First-principles data

Calculations on Y2Ru2Sn2C (space group C2/m) with r²SCAN yield a nearest neighbours (Ru–C) of 1.85 Å, a nearest neighbours (Ru–Sn) of 2.62 Å and a nearest neighbours (Y–C) of 2.70 Å.